Relaxed structures from a DFT study of Re on Zn's site in ZnO (P63mc)

They can include metastable forms and reference structures, such as a clean host or a free molecule. Learned potentials proposed many of the starting structures, and made any amorphous part.

A periodic cell (O150ReZn149, charge +3, net moment 2 μB), relaxed in HSE06:
300
Lattice="16.2469 0 0 -8.1234 14.0702 0 0 0 15.663" pbc="T T T"
Zn 1.624 4.714 0.004
Zn -1.605 10.307 0.003
Zn 4.853 10.307 0.003
Zn -0.14 1.982 0.088
Zn 3.388 1.982 0.088
Zn -4.853 10.145 0.088
Zn 8.101 10.145 0.088
Zn -3.089 13.2 0.088
Zn 6.337 13.2 0.088
O -6.499 13.133 1.704
O -0.006 1.871 2.019
O 3.254 1.871 2.018
O 6.495 1.874 1.972
O 9.748 1.875 1.967
O 13.001 1.874 1.972
O -1.622 4.686 1.971
O 1.624 4.684 1.98
O 4.87 4.686 1.971
O 8.122 4.691 1.967
O 11.374 4.691 1.967
O -3.252 7.51 1.971
O -0.002 7.504 1.971
O 3.251 7.504 1.971
O 6.501 7.51 1.971
O 9.748 7.508 1.972
O -4.882 10.317 2.018
O -1.631 10.322 1.98
O 1.624 10.32 1.971
O 4.879 10.322 1.98
O 8.131 10.317 2.018
O -3.252 13.14 2.018
O -0.006 13.132 1.971
O 3.255 13.132 1.971
O 6.501 13.14 2.018
Zn 8.13 0.94 2.605
Zn 11.365 0.94 2.606
Zn 1.624 0.962 2.616
Zn -0.002 3.783 2.637
Zn 3.251 3.783 2.637
Zn 6.503 3.758 2.606
Zn 9.748 3.752 2.598
Zn 12.992 3.758 2.606
Zn -1.623 6.567 2.604
Zn 1.624 6.575 2.604
Zn 4.872 6.567 2.605
Zn 8.12 6.559 2.606
Zn 11.375 6.559 2.606
Zn -3.224 9.363 2.637
Zn 0.006 9.376 2.604
Zn 3.242 9.377 2.604
Zn 6.473 9.363 2.637
Zn -4.854 12.182 2.616
Zn -1.598 12.181 2.637
Zn 1.624 12.193 2.604
Zn 4.846 12.181 2.637
Zn 8.102 12.182 2.616
Zn 4.902 0.955 2.661
Zn 14.593 0.955 2.661
Zn 9.748 9.347 2.661
O 1.624 0.908 4.583
O 4.874 0.939 4.621
O 8.121 0.937 4.584
O 11.374 0.937 4.584
O 14.621 0.939 4.621
O 0.003 3.751 4.605
O 3.245 3.751 4.605
O 6.497 3.751 4.584
O 9.748 3.752 4.579
O 12.999 3.751 4.584
O -1.626 6.566 4.584
O 1.624 6.566 4.585
O 4.875 6.566 4.584
O 8.123 6.568 4.584
O 11.372 6.568 4.584
O -3.249 9.384 4.605
O -0.001 9.381 4.584
O 3.25 9.381 4.584
O 6.498 9.384 4.605
O 9.748 9.38 4.621
O -4.901 12.209 4.583
O -1.628 12.192 4.605
O 1.624 12.195 4.584
O 4.877 12.192 4.605
O 8.149 12.209 4.583
Zn -0.002 1.883 5.221
Zn 3.251 1.883 5.221
Zn 6.514 1.885 5.227
Zn 9.748 1.879 5.21
Zn 12.981 1.885 5.227
Zn -1.632 4.695 5.219
Zn 1.624 4.703 5.229
Zn 4.881 4.695 5.219
Zn 8.126 4.689 5.21
Zn 11.37 4.689 5.21
Zn -3.249 7.496 5.219
Zn 0 7.505 5.212
Zn 3.249 7.505 5.212
Zn 6.498 7.496 5.219
Zn 9.748 7.486 5.227
Zn -4.87 10.314 5.221
Zn -1.614 10.312 5.229
Zn 1.624 10.318 5.212
Zn 4.863 10.312 5.229
Zn 8.118 10.314 5.221
Zn -3.243 13.131 5.221
Zn 0.007 13.136 5.219
Zn 3.241 13.136 5.219
Zn 6.492 13.131 5.221
Zn -6.499 13.132 5.29
O -0.005 1.882 7.208
O 3.254 1.882 7.208
O 6.503 1.879 7.207
O 9.748 1.878 7.193
O 12.993 1.879 7.207
O -1.629 4.691 7.201
O 1.624 4.69 7.21
O 4.878 4.691 7.201
O 8.124 4.69 7.193
O 11.371 4.69 7.193
O -3.251 7.5 7.201
O -0.001 7.504 7.195
O 3.249 7.504 7.195
O 6.5 7.5 7.201
O 9.748 7.499 7.207
O -4.872 10.311 7.208
O -1.625 10.318 7.21
O 1.624 10.319 7.195
O 4.874 10.318 7.21
O 8.121 10.311 7.208
O -3.243 13.134 7.208
O 0.003 13.136 7.201
O 3.246 13.136 7.201
O 6.491 13.134 7.208
O -6.499 13.132 7.311
Zn 4.888 0.947 7.82
Zn 8.131 0.941 7.823
Zn 11.364 0.941 7.823
Zn 14.607 0.947 7.82
Zn 1.624 1.004 7.806
Zn -0.008 3.772 7.824
Zn 3.256 3.772 7.824
Zn 6.505 3.758 7.823
Zn 9.748 3.752 7.816
Zn 12.991 3.758 7.823
Zn -1.622 6.568 7.82
Zn 1.624 6.574 7.821
Zn 4.87 6.568 7.82
Zn 8.121 6.558 7.823
Zn 11.374 6.558 7.823
Zn -3.236 9.364 7.824
Zn 0.006 9.376 7.821
Zn 3.242 9.376 7.821
Zn 6.485 9.364 7.824
Zn 9.748 9.363 7.82
Zn -4.818 12.162 7.806
Zn -1.604 12.191 7.824
Zn 1.624 12.191 7.82
Zn 4.853 12.191 7.824
Zn 8.066 12.162 7.806
O 4.875 0.939 9.816
O 8.124 0.937 9.811
O 11.372 0.937 9.811
O 14.62 0.939 9.816
O -0.001 3.756 9.815
O 3.249 3.756 9.815
O 6.498 3.754 9.811
O 9.748 3.752 9.804
O 12.998 3.754 9.811
O -1.622 6.568 9.807
O 1.624 6.568 9.807
O 4.871 6.568 9.807
O 8.122 6.566 9.811
O 11.374 6.566 9.811
O -3.246 9.378 9.815
O 0.001 9.38 9.807
O 3.248 9.38 9.807
O 6.495 9.378 9.815
O 9.748 9.378 9.816
O -1.621 12.193 9.815
O 1.624 12.191 9.807
O 4.87 12.193 9.815
O 1.624 0.958 9.852
O -4.857 12.184 9.852
O 8.106 12.184 9.852
Zn -6.499 13.132 9.96
Zn -0.036 1.904 10.424
Zn 3.284 1.904 10.424
Zn 6.515 1.886 10.427
Zn 9.748 1.881 10.426
Zn 12.98 1.886 10.427
Zn -1.633 4.7 10.425
Zn 1.624 4.703 10.426
Zn 4.882 4.7 10.425
Zn 8.127 4.688 10.426
Zn 11.368 4.688 10.426
Zn -3.246 7.493 10.425
Zn 0.002 7.506 10.426
Zn 3.247 7.506 10.426
Zn 6.494 7.493 10.425
Zn 9.748 7.485 10.426
Zn -4.868 10.274 10.424
Zn -1.614 10.312 10.426
Zn 1.624 10.316 10.426
Zn 4.863 10.312 10.426
Zn 8.117 10.274 10.424
Zn -3.208 13.149 10.424
Zn 0.012 13.135 10.425
Zn 3.237 13.135 10.425
Zn 6.457 13.149 10.424
O -0.008 1.87 12.436
O 3.256 1.87 12.436
O 6.499 1.877 12.42
O 9.748 1.879 12.415
O 12.996 1.877 12.42
O -1.628 4.689 12.416
O 1.624 4.684 12.42
O 4.876 4.688 12.416
O 8.125 4.689 12.415
O 11.371 4.689 12.415
O -3.253 7.503 12.416
O -0.001 7.504 12.414
O 3.249 7.504 12.414
O 6.501 7.503 12.416
O 9.748 7.503 12.42
O -4.884 10.315 12.436
O -1.631 10.322 12.42
O 1.624 10.319 12.414
O 4.879 10.322 12.42
O 8.132 10.315 12.436
O -3.252 13.142 12.436
O 0 13.136 12.416
O 3.249 13.136 12.416
O 6.5 13.142 12.436
Zn 1.624 1.033 12.946
Zn -4.792 12.147 12.945
Zn 8.041 12.147 12.945
Zn 8.133 0.941 13.034
Zn 11.362 0.941 13.034
Zn 4.902 0.955 13.049
Zn 14.593 0.955 13.049
Zn -0.008 3.784 13.035
Zn 3.257 3.784 13.035
Zn 6.506 3.759 13.034
Zn 9.748 3.752 13.036
Zn 12.99 3.76 13.034
Zn -1.621 6.568 13.029
Zn 1.624 6.574 13.034
Zn 4.87 6.568 13.029
Zn 8.12 6.556 13.034
Zn 11.375 6.556 13.034
Zn 9.748 9.347 13.049
Zn -3.226 9.358 13.035
Zn 0.006 9.377 13.033
Zn 3.243 9.377 13.033
Zn 6.475 9.358 13.035
Zn -1.594 12.185 13.035
Zn 1.624 12.19 13.029
Zn 4.842 12.186 13.035
O -6.499 13.132 13.264
O 4.864 0.933 15.043
O 8.121 0.93 15.023
O 11.374 0.93 15.023
O 14.632 0.933 15.043
O 0.006 3.753 15.027
O 3.242 3.753 15.027
O 6.49 3.755 15.023
O 9.748 3.752 15.024
O 13.005 3.755 15.023
O -1.617 6.571 15.018
O 1.624 6.565 15.021
O 4.866 6.571 15.018
O 8.117 6.572 15.023
O 11.379 6.572 15.023
O -3.246 9.386 15.026
O -0.001 9.381 15.021
O 3.25 9.381 15.021
O 6.494 9.386 15.026
O 9.748 9.391 15.043
O -1.628 12.188 15.026
O 1.624 12.185 15.018
O 4.876 12.188 15.026
O 1.624 0.899 15.181
O -4.909 12.214 15.181
O 8.157 12.214 15.182
Re -6.499 13.132 15.364
Zn 9.748 1.879 15.649
Zn 8.125 4.689 15.649
Zn 11.37 4.689 15.649
Zn 6.538 1.899 15.658
Zn 12.958 1.899 15.658
Zn -1.636 4.714 15.654
Zn 4.884 4.714 15.654
Zn -3.235 7.483 15.654
Zn 0.006 7.508 15.652
Zn 3.242 7.508 15.652
Zn 6.483 7.483 15.654
Zn 9.748 7.459 15.658
Zn 1.624 10.311 15.652
Zn 0.025 13.13 15.654
Zn 3.223 13.13 15.654

A periodic cell (O150ReZn149, charge +2, net moment 3 μB), relaxed in HSE06:
300
Lattice="16.2469 0 0 -8.1234 14.0702 0 0 0 15.663" pbc="T T T"
Zn 3.255 1.897 0.037
Zn 12.922 1.92 0.002
Zn -1.594 10.301 0
Zn 8.109 10.303 0.037
Zn -0.142 1.94 0.067
Zn -4.826 10.142 0.08
Zn -3.073 13.179 0.08
Zn 6.373 13.223 0.067
O -6.428 13.091 1.723
O -0.018 1.866 2.023
O 3.239 1.858 1.994
O 6.488 1.877 1.972
O 9.735 1.882 1.972
O 12.978 1.887 1.982
O -1.627 4.682 1.977
O 1.62 4.681 1.978
O 4.862 4.686 1.971
O 8.112 4.697 1.97
O 11.361 4.699 1.972
O -3.246 7.496 1.978
O 0.003 7.497 1.973
O 3.251 7.503 1.973
O 6.497 7.517 1.971
O 9.742 7.513 1.972
O -4.861 10.293 2.024
O -1.616 10.314 1.981
O 1.632 10.319 1.973
O 4.88 10.327 1.978
O 8.134 10.336 1.994
O -3.22 13.134 2.024
O 0.009 13.134 1.978
O 3.255 13.139 1.977
O 6.499 13.153 2.023
Zn 1.614 0.922 2.576
Zn 8.119 0.942 2.605
Zn 11.352 0.945 2.609
Zn 4.885 0.951 2.636
Zn -0.004 3.766 2.626
Zn 3.244 3.759 2.614
Zn 6.494 3.758 2.602
Zn 9.737 3.759 2.6
Zn 12.982 3.767 2.609
Zn -1.617 6.559 2.607
Zn 1.629 6.565 2.602
Zn 4.874 6.566 2.6
Zn 8.116 6.568 2.602
Zn 11.367 6.569 2.605
Zn -3.212 9.353 2.636
Zn 0.017 9.37 2.603
Zn 3.253 9.377 2.602
Zn 6.49 9.382 2.614
Zn 9.742 9.365 2.636
Zn -4.829 12.168 2.61
Zn -1.583 12.175 2.636
Zn 1.635 12.191 2.607
Zn 4.86 12.191 2.626
Zn 8.132 12.212 2.576
Zn 14.58 0.962 2.65
O 1.624 0.902 4.561
O 4.874 0.937 4.607
O 8.119 0.938 4.587
O 11.367 0.94 4.59
O 14.613 0.943 4.618
O 0.004 3.749 4.602
O 3.246 3.745 4.591
O 6.495 3.752 4.584
O 9.743 3.755 4.583
O 12.993 3.756 4.59
O -1.62 6.562 4.588
O 1.629 6.562 4.585
O 4.877 6.565 4.583
O 8.122 6.57 4.584
O 11.371 6.571 4.587
O -3.238 9.376 4.608
O 0.009 9.375 4.586
O 3.256 9.379 4.585
O 6.503 9.387 4.591
O 9.749 9.381 4.607
O -4.882 12.199 4.585
O -1.615 12.187 4.608
O 1.631 12.193 4.588
O 4.879 12.193 4.602
O 8.154 12.213 4.561
Zn 0.003 1.874 5.202
Zn 3.244 1.874 5.202
Zn 6.506 1.883 5.221
Zn 9.742 1.882 5.211
Zn 12.98 1.887 5.226
Zn -1.629 4.688 5.218
Zn 1.627 4.695 5.222
Zn 4.874 4.691 5.213
Zn 8.119 4.693 5.21
Zn 11.365 4.692 5.211
Zn -3.246 7.49 5.219
Zn 0.006 7.499 5.212
Zn 3.252 7.503 5.21
Zn 6.498 7.504 5.213
Zn 9.745 7.495 5.221
Zn -4.865 10.306 5.212
Zn -1.606 10.307 5.227
Zn 1.632 10.316 5.212
Zn 4.872 10.314 5.222
Zn 8.123 10.324 5.202
Zn -3.234 13.13 5.212
Zn 0.014 13.137 5.219
Zn 3.249 13.137 5.218
Zn 6.502 13.131 5.202
Zn -6.489 13.127 5.265
O -0.001 1.877 7.193
O 3.254 1.878 7.193
O 6.5 1.878 7.204
O 9.745 1.88 7.196
O 12.992 1.879 7.207
O -1.626 4.686 7.201
O 1.627 4.685 7.206
O 4.875 4.69 7.199
O 8.121 4.692 7.195
O 11.369 4.691 7.196
O -3.247 7.493 7.202
O 0.005 7.5 7.197
O 3.252 7.503 7.196
O 6.5 7.504 7.199
O 9.747 7.502 7.204
O -4.866 10.305 7.203
O -1.616 10.313 7.209
O 1.631 10.317 7.197
O 4.88 10.318 7.206
O 8.124 10.314 7.193
O -3.234 13.132 7.203
O 0.011 13.136 7.202
O 3.252 13.136 7.201
O 6.498 13.133 7.193
O -6.49 13.127 7.284
Zn 4.883 0.945 7.818
Zn 8.128 0.941 7.823
Zn 11.364 0.941 7.822
Zn 14.612 0.944 7.812
Zn 1.626 0.991 7.794
Zn -0.004 3.761 7.82
Zn 3.256 3.761 7.824
Zn 6.501 3.756 7.823
Zn 9.745 3.754 7.819
Zn 12.99 3.758 7.822
Zn -1.617 6.562 7.82
Zn 1.63 6.567 7.821
Zn 4.874 6.566 7.819
Zn 8.121 6.562 7.823
Zn 11.372 6.561 7.823
Zn -3.231 9.361 7.819
Zn 0.014 9.372 7.823
Zn 3.252 9.376 7.821
Zn 6.494 9.37 7.824
Zn 9.747 9.369 7.818
Zn -4.816 12.161 7.794
Zn -1.598 12.188 7.819
Zn 1.632 12.19 7.82
Zn 4.865 12.193 7.82
Zn 8.078 12.167 7.794
O 1.625 0.948 9.83
O 4.869 0.938 9.812
O 8.12 0.938 9.81
O 11.368 0.939 9.808
O 14.621 0.939 9.806
O 0.002 3.746 9.81
O 3.249 3.744 9.816
O 6.495 3.752 9.81
O 9.744 3.755 9.805
O 12.994 3.756 9.808
O -1.616 6.56 9.806
O 1.631 6.56 9.808
O 4.875 6.566 9.807
O 8.121 6.569 9.81
O 11.371 6.569 9.81
O -3.235 9.37 9.808
O 0.011 9.374 9.809
O 3.258 9.378 9.808
O 6.506 9.385 9.816
O 9.746 9.385 9.812
O -4.846 12.178 9.837
O -1.608 12.187 9.808
O 1.634 12.189 9.806
O 4.88 12.196 9.81
O 8.115 12.189 9.83
Zn -6.486 13.125 9.989
Zn -0.026 1.889 10.432
Zn 3.269 1.889 10.445
Zn 6.506 1.883 10.43
Zn 9.745 1.882 10.428
Zn 12.984 1.884 10.423
Zn -1.628 4.689 10.425
Zn 1.624 4.692 10.43
Zn 4.876 4.695 10.429
Zn 8.122 4.691 10.427
Zn 11.366 4.69 10.428
Zn -3.241 7.486 10.424
Zn 0.007 7.499 10.428
Zn 3.251 7.503 10.429
Zn 6.495 7.501 10.429
Zn 9.746 7.494 10.43
Zn -4.859 10.269 10.419
Zn -1.607 10.308 10.427
Zn 1.633 10.315 10.428
Zn 4.872 10.318 10.43
Zn 8.122 10.295 10.445
Zn -3.199 13.144 10.419
Zn 0.02 13.134 10.424
Zn 3.249 13.136 10.426
Zn 6.475 13.148 10.432
O -0.006 1.856 12.428
O 3.233 1.851 12.446
O 6.488 1.875 12.422
O 9.738 1.884 12.415
O 12.985 1.883 12.412
O -1.628 4.676 12.414
O 1.62 4.676 12.421
O 4.866 4.686 12.419
O 8.115 4.695 12.415
O 11.361 4.695 12.415
O -3.244 7.482 12.412
O 0.005 7.496 12.416
O 3.252 7.503 12.416
O 6.498 7.513 12.419
O 9.744 7.514 12.422
O -4.854 10.278 12.418
O -1.615 10.313 12.419
O 1.634 10.318 12.416
O 4.884 10.329 12.421
O 8.137 10.345 12.446
O -3.204 13.135 12.418
O 0.022 13.139 12.412
O 3.26 13.142 12.414
O 6.514 13.147 12.428
Zn 8.124 0.942 13.038
Zn 11.357 0.947 13.037
Zn -0.01 3.762 13.044
Zn 3.249 3.763 13.042
Zn 6.497 3.757 13.037
Zn 9.739 3.758 13.039
Zn 12.982 3.761 13.037
Zn -1.613 6.552 13.034
Zn 1.63 6.563 13.038
Zn 4.873 6.567 13.038
Zn 8.118 6.565 13.037
Zn 11.369 6.564 13.038
Zn -3.206 9.335 13.041
Zn 0.02 9.369 13.038
Zn 3.255 9.377 13.038
Zn 6.489 9.375 13.042
Zn -4.706 12.097 12.979
Zn -1.564 12.179 13.041
Zn 1.642 12.191 13.034
Zn 4.861 12.198 13.044
Zn 4.887 0.941 13.054
Zn 1.605 1.013 13.058
Zn 14.586 0.959 13.056
Zn 9.752 9.368 13.054
Zn 8.049 12.174 13.058
O -6.404 13.078 13.263
O 4.837 0.925 15.044
O 8.098 0.937 15.027
O 11.339 0.944 15.024
O 14.553 0.978 15.037
O 3.227 3.724 15.031
O -0.013 3.754 15.03
O 6.48 3.755 15.024
O 9.729 3.763 15.026
O 12.976 3.778 15.024
O -1.612 6.56 15.02
O 1.632 6.557 15.024
O 4.873 6.567 15.024
O 8.111 6.581 15.024
O 11.361 6.589 15.027
O -3.215 9.35 15.027
O 0.016 9.371 15.024
O 3.261 9.379 15.024
O 6.512 9.413 15.031
O 9.741 9.419 15.044
O -1.581 12.18 15.027
O 1.637 12.186 15.02
O 4.866 12.205 15.03
O 1.477 0.916 15.146
O -4.703 12.096 15.141
O 8.069 12.333 15.146
Re -6.345 13.044 15.346
Zn 8.106 4.701 15.65
Zn 6.495 1.895 15.656
Zn 9.72 1.89 15.652
Zn -1.643 4.7 15.658
Zn 1.612 4.695 15.66
Zn 4.86 4.696 15.652
Zn 11.346 4.708 15.652
Zn -3.232 7.465 15.66
Zn 0.011 7.498 15.652
Zn 3.248 7.505 15.652
Zn 6.487 7.514 15.652
Zn 9.73 7.498 15.656
Zn 1.636 10.312 15.652
Zn 4.863 10.327 15.66
Zn 0.042 13.137 15.66
Zn 3.232 13.144 15.658

A periodic cell (O150ReZn149, charge +3, net moment 2 μB), relaxed in DD-r2SCAN (23.1% exact exchange):
300
Lattice="16.1289 0 0 -8.0644 13.968 0 0 0 15.5288" pbc="T T T"
Zn 1.612 4.682 0.007
Zn -1.591 10.231 0.007
Zn 4.816 10.231 0.007
Zn -0.131 1.967 0.091
Zn 3.356 1.967 0.091
Zn -4.814 10.078 0.091
Zn 8.039 10.078 0.091
Zn -3.071 13.098 0.091
Zn 6.295 13.098 0.091
O -6.452 13.037 1.702
O -0.003 1.853 2.01
O 3.227 1.853 2.01
O 6.445 1.859 1.96
O 9.677 1.861 1.954
O 12.908 1.859 1.96
O 1.612 4.649 1.969
O -1.609 4.65 1.96
O 4.833 4.65 1.96
O 8.062 4.657 1.954
O 11.291 4.657 1.954
O -0.002 7.449 1.959
O 3.227 7.449 1.959
O -3.229 7.457 1.96
O 6.454 7.457 1.96
O 9.677 7.456 1.96
O -4.848 10.246 2.01
O -1.62 10.247 1.969
O 1.612 10.245 1.959
O 4.845 10.247 1.969
O 8.073 10.246 2.01
O -3.233 13.043 2.01
O -0.008 13.036 1.96
O 3.232 13.036 1.96
O 6.458 13.043 2.01
Zn 1.612 0.949 2.609
Zn 4.865 0.947 2.645
Zn 8.07 0.933 2.585
Zn 11.283 0.933 2.585
Zn 14.488 0.947 2.645
Zn 6.456 3.73 2.585
Zn 9.677 3.725 2.577
Zn 12.898 3.73 2.585
Zn -0.002 3.752 2.62
Zn 3.226 3.752 2.62
Zn -1.613 6.519 2.584
Zn 1.612 6.526 2.584
Zn 4.837 6.519 2.584
Zn 8.062 6.512 2.585
Zn 11.292 6.512 2.585
Zn -3.203 9.297 2.62
Zn 0.005 9.309 2.584
Zn 3.219 9.309 2.584
Zn 6.428 9.297 2.62
Zn 9.677 9.281 2.645
Zn -4.824 12.097 2.609
Zn -1.589 12.093 2.62
Zn 1.612 12.105 2.584
Zn 4.814 12.093 2.62
Zn 8.048 12.097 2.609
O 8.062 0.93 4.55
O 11.292 0.93 4.55
O 6.449 3.723 4.55
O 9.677 3.725 4.543
O 12.904 3.723 4.55
O -1.615 6.518 4.549
O 1.612 6.517 4.55
O 4.839 6.518 4.549
O 8.064 6.521 4.55
O 11.289 6.521 4.55
O -0.002 9.313 4.55
O 3.226 9.313 4.55
O 1.612 12.107 4.549
O 1.612 0.897 4.56
O 4.838 0.931 4.592
O 14.516 0.931 4.592
O 0.003 3.721 4.574
O 3.221 3.721 4.574
O -3.228 9.317 4.574
O 6.452 9.317 4.574
O 9.677 9.313 4.592
O -4.869 12.123 4.56
O -1.618 12.104 4.574
O 4.843 12.104 4.574
O 8.093 12.123 4.56
Zn -0.001 1.868 5.188
Zn 3.226 1.868 5.188
Zn 6.466 1.871 5.187
Zn 9.677 1.865 5.167
Zn 12.887 1.871 5.187
Zn -1.621 4.66 5.178
Zn 1.612 4.669 5.189
Zn 4.845 4.66 5.178
Zn 8.066 4.655 5.167
Zn 11.287 4.655 5.167
Zn -3.226 7.441 5.178
Zn -0.001 7.45 5.169
Zn 3.225 7.45 5.169
Zn 6.451 7.441 5.178
Zn 9.677 7.432 5.187
Zn -4.835 10.24 5.188
Zn -1.602 10.237 5.189
Zn 1.612 10.243 5.169
Zn 4.827 10.237 5.189
Zn 8.059 10.24 5.188
Zn -3.221 13.035 5.188
Zn 0.007 13.041 5.178
Zn 3.218 13.041 5.178
Zn 6.446 13.035 5.188
Zn -6.452 13.037 5.273
O 9.677 1.864 7.135
O -1.618 4.657 7.145
O 4.843 4.657 7.145
O 8.065 4.655 7.135
O 11.288 4.655 7.135
O -3.228 7.445 7.145
O -0.001 7.449 7.137
O 3.226 7.449 7.137
O 6.453 7.445 7.145
O 1.612 10.244 7.137
O 0.003 13.041 7.145
O 3.222 13.041 7.145
O -0.004 1.867 7.16
O 3.229 1.867 7.16
O 6.456 1.865 7.152
O 12.898 1.865 7.152
O 1.612 4.656 7.155
O 9.677 7.444 7.152
O -4.837 10.238 7.16
O -1.614 10.243 7.155
O 4.838 10.243 7.155
O 8.062 10.238 7.16
O -3.221 13.038 7.16
O 6.445 13.038 7.16
O -6.452 13.037 7.277
Zn 4.854 0.94 7.761
Zn 8.073 0.934 7.759
Zn 11.281 0.934 7.759
Zn 14.5 0.94 7.761
Zn 1.612 0.997 7.761
Zn -0.008 3.746 7.762
Zn 3.233 3.746 7.762
Zn 6.458 3.731 7.759
Zn 9.677 3.725 7.751
Zn 12.896 3.731 7.759
Zn -1.61 6.52 7.755
Zn 1.612 6.527 7.756
Zn 4.835 6.52 7.755
Zn 8.062 6.509 7.759
Zn 11.291 6.509 7.759
Zn -3.212 9.295 7.762
Zn 0.007 9.308 7.756
Zn 3.218 9.308 7.756
Zn 6.437 9.295 7.762
Zn 9.677 9.294 7.761
Zn -4.782 12.073 7.761
Zn -1.592 12.102 7.762
Zn 1.612 12.102 7.755
Zn 4.816 12.102 7.762
Zn 8.007 12.073 7.761
O 4.841 0.933 9.741
O 8.065 0.93 9.732
O 11.288 0.93 9.732
O 14.513 0.933 9.741
O -0.001 3.731 9.738
O 3.226 3.731 9.738
O 6.451 3.727 9.732
O 9.677 3.725 9.724
O 12.903 3.726 9.732
O -1.61 6.521 9.727
O 1.612 6.521 9.727
O 4.834 6.521 9.727
O 8.062 6.518 9.732
O 11.291 6.518 9.732
O -3.222 9.309 9.738
O 0.001 9.311 9.727
O 3.223 9.311 9.727
O 6.446 9.309 9.738
O 9.677 9.309 9.741
O -1.608 12.103 9.738
O 1.612 12.102 9.727
O 4.833 12.103 9.738
O 1.612 0.953 9.792
O -4.821 12.095 9.792
O 8.045 12.095 9.792
Zn -6.452 13.037 9.907
Zn -0.039 1.893 10.345
Zn 3.263 1.893 10.345
Zn 6.469 1.873 10.342
Zn 9.677 1.867 10.339
Zn 12.885 1.873 10.342
Zn -1.622 4.666 10.339
Zn 1.612 4.67 10.341
Zn 4.847 4.666 10.339
Zn 8.068 4.654 10.339
Zn 11.285 4.654 10.339
Zn -3.222 7.437 10.339
Zn 6.446 7.437 10.339
Zn 9.677 7.429 10.342
Zn 0.002 7.451 10.339
Zn 3.223 7.451 10.339
Zn -4.832 10.195 10.345
Zn -1.601 10.236 10.341
Zn 1.612 10.24 10.339
Zn 4.826 10.236 10.341
Zn 8.056 10.195 10.345
Zn 0.013 13.039 10.339
Zn 3.212 13.039 10.339
Zn -3.181 13.054 10.345
Zn 6.405 13.054 10.345
O -0.011 1.858 12.34
O 3.236 1.859 12.34
O 6.454 1.864 12.32
O 9.677 1.865 12.313
O 12.9 1.864 12.32
O 1.612 4.65 12.319
O -1.618 4.655 12.315
O 4.842 4.655 12.315
O 8.066 4.655 12.313
O 11.287 4.655 12.313
O -3.229 7.447 12.315
O -0.001 7.449 12.312
O 3.226 7.449 12.312
O 6.454 7.447 12.315
O 9.677 7.447 12.32
O -4.848 10.236 12.34
O -1.619 10.246 12.319
O 1.612 10.244 12.312
O 4.844 10.246 12.319
O 8.073 10.236 12.34
O -3.224 13.048 12.34
O 0.001 13.041 12.315
O 3.224 13.041 12.315
O 6.449 13.048 12.34
Zn 1.612 1.028 12.836
Zn -4.756 12.057 12.836
Zn 7.98 12.057 12.836
Zn 4.869 0.949 12.945
Zn 8.075 0.934 12.926
Zn 11.279 0.934 12.926
Zn 14.484 0.949 12.945
Zn 6.459 3.733 12.926
Zn 9.677 3.725 12.928
Zn 12.895 3.733 12.926
Zn -0.009 3.758 12.928
Zn 3.234 3.758 12.928
Zn -1.61 6.521 12.921
Zn 1.612 6.526 12.924
Zn 4.834 6.521 12.921
Zn 8.061 6.508 12.926
Zn 11.292 6.508 12.926
Zn -3.202 9.288 12.928
Zn 0.006 9.308 12.924
Zn 3.219 9.308 12.924
Zn 6.426 9.288 12.928
Zn 9.677 9.276 12.945
Zn -1.58 12.097 12.928
Zn 1.612 12.101 12.921
Zn 4.805 12.097 12.928
O -6.452 13.037 13.14
O 4.824 0.923 14.924
O 8.061 0.923 14.9
O 11.293 0.923 14.9
O 14.53 0.923 14.924
O 0.007 3.728 14.904
O 3.217 3.728 14.904
O 6.442 3.726 14.9
O 9.677 3.725 14.9
O 12.912 3.726 14.9
O -1.605 6.523 14.894
O 1.612 6.519 14.896
O 4.83 6.523 14.894
O 8.058 6.526 14.9
O 11.296 6.526 14.9
O -3.22 9.318 14.904
O 0 9.312 14.896
O 3.225 9.312 14.896
O 6.445 9.318 14.904
O 9.677 9.328 14.924
O -1.615 12.098 14.904
O 1.612 12.096 14.894
O 4.84 12.098 14.904
O 1.612 0.901 15.052
O -4.865 12.121 15.052
O 8.09 12.121 15.052
Re -6.452 13.037 15.237
Zn 6.486 1.883 15.527
Zn 9.677 1.864 15.516
Zn 12.867 1.883 15.527
Zn -1.623 4.679 15.524
Zn 4.847 4.679 15.524
Zn 8.065 4.655 15.516
Zn 11.288 4.655 15.516
Zn -3.211 7.43 15.524
Zn 6.435 7.43 15.524
Zn 9.677 7.409 15.527
Zn 0.006 7.454 15.52
Zn 3.218 7.454 15.52
Zn 1.612 10.236 15.52
Zn 0.024 13.033 15.524
Zn 3.2 13.033 15.524
